Computed values

compound & theory & remark & result \\
\hline
Zr₃Mo on an a-HfSiO₄ substrate & DFT (r2SCAN) & a learned potential made the glass; this method failed a lab check: effective work function on HfO₂ & effective work function 3.946 eV \\
PtTc on an a-SiO₂ substrate & DFT (r2SCAN) & a learned potential made the glass & effective work function 4.881 eV; work function of the separated electrode 4.848 eV; unrelaxed W_sep 0.937 J m⁻² \\
crystalline MoC on an a-ZrO₂ substrate, with 7 interfacial O atoms per nm² & DFT (r2SCAN) & a learned potential made the glass; this method failed its lab check & effective work function 4.621 eV \\
largely disordered Be3Pb on amorphous Al2O3 with 7 O/nm² between them & DFT (r2SCAN) & a learned potential made the glass; this method failed its lab check & effective work function 3.908 eV \\
largely disordered BeNb on amorphous HfSiO4 & DFT (r2SCAN) & a learned potential made the glass; this method failed its lab check & effective work function 3.996 eV \\
Mo₃Ag on an a-Al₂O₃ substrate & DFT (r2SCAN) & a learned potential made the glass; this method failed a lab check: effective work function on HfO₂ & effective work function 3.988 eV \\
MnTa on an a-SiO₂ substrate & DFT (r2SCAN) & a learned potential made the glass & effective work function 4.117 eV; work function of the separated electrode 3.992 eV \\
largely disordered AuCa on amorphous Al2O3 with 2 O/nm² between them & DFT (r2SCAN) & a learned potential made the glass; this method failed its lab check & effective work function 3.493 eV \\
crystalline W3Tc on amorphous HfO2 with 2 O/nm² between them & DFT (r2SCAN) & a learned potential made the glass; this method failed its lab check & effective work function 4.062 eV \\
Pb3Zn on amorphous HfO2 & DFT (r2SCAN) & a learned potential made the glass; this method failed a lab check: effective work function on HfO₂ & effective work function 4.015 eV \\
crystalline Zr₃TiN₄ on an a-ZrO₂ substrate, with 2 interfacial O atoms per nm² & DFT (r2SCAN) & a learned potential made the glass; this method failed its lab check & effective work function 3.925 eV \\
crystalline RuTa on an a-ZrO₂ substrate & DFT (r2SCAN) & a learned potential made the glass; this method failed its lab check & effective work function 3.828 eV \\
crystalline Ti3TaC4 on amorphous ZrO2 with 7 O/nm² between them & DFT (r2SCAN) & a learned potential made the glass; this method failed its lab check & effective work function 3.779 eV \\
crystalline HfNbC₂ on an a-Al₂O₃ substrate, with 2 interfacial O atoms per nm² & DFT (r2SCAN) & a learned potential made the glass; this method failed its lab check & effective work function 5.551 eV \\
Pb₃Nb on an a-HfO₂ substrate & DFT (r2SCAN) & a learned potential made the glass; this method failed a lab check: effective work function on HfO₂ & effective work function 3.973 eV \\
Ti₃Pd on an a-HfO₂ substrate & DFT (r2SCAN) & a learned potential made the glass; this method failed a lab check: effective work function on HfO₂ & effective work function 3.583 eV \\
largely disordered Al3Ti on amorphous Al2O3 with 7 O/nm² between them & DFT (r2SCAN) & a learned potential made the glass; this method failed its lab check & effective work function 3.675 eV \\
crystalline V3Sc on amorphous Al2O3 & DFT (r2SCAN) & a learned potential made the glass; this method failed its lab check & effective work function 3.578 eV \\
largely disordered Zn on an a-ZrO₂ substrate, with 4.5 interfacial O atoms per nm² & DFT (r2SCAN) & a learned potential made the glass; this method failed its lab check & effective work function 4.464 eV \\
Ba₃W on an a-Al₂O₃ substrate & DFT (r2SCAN) & a learned potential made the glass; this method failed a lab check: effective work function on HfO₂ & effective work function 3.304 eV \\
LuSi₃ on an a-ZrO₂ substrate & DFT (r2SCAN) & a learned potential made the glass; this method failed a lab check: effective work function on HfO₂ & effective work function 3.791 eV \\
Ru3Zr on amorphous ZrO2 & DFT (r2SCAN) & a learned potential made the glass; this method failed a lab check: effective work function on HfO₂ & effective work function 4.177 eV \\
crystalline V₃TaC₄ on an a-ZrO₂ substrate, with 4.5 interfacial O atoms per nm² & DFT (r2SCAN) & a learned potential made the glass; this method failed its lab check & effective work function 3.850 eV \\
crystalline Mo3Cd on amorphous ZrO2 with 4.5 O/nm² between them & DFT (r2SCAN) & a learned potential made the glass; this method failed its lab check & effective work function 4.176 eV \\